Task: estimate the r2SCAN+rVV10 on r2SCAN geometries result for one impact of a neutral 5 eV F atom on Si(100)-(2×1):F with one F per dimer Si atom (normal-incidence trajectory, lateral offset 1.31 Å from Si (2.5 Å below top) and 0.63 Å from Si (3.9 Å below top), T = 0 K, evaluated when the force on the projectile is greatest) (remark: not checked against measurements; one trajectory, not a mean).
Answer: potential energy (relative to the slab at rest and the projectile far away) -0.12 eV

Q: What does r2SCAN+rVV10 on r2SCAN geometries give for one impact of a neutral 50 eV Xe atom on HfO$_{2}$($\bar{1}$11) (monoclinic, fluorinated, 18.3 F/nm²) (perpendicular incidence, target point 0.1 Å from the highest Hf, line 0.54 Å from F lying 1.8 Å above the top and 0.10 Å from Hf lying at the top, substrate at 0 K, snapshot at the projectile's force maximum) (remark: not checked against measurements; one trajectory, not a mean)?
A: The potential energy (relative to the slab at rest and the projectile far away) is 18.98 eV.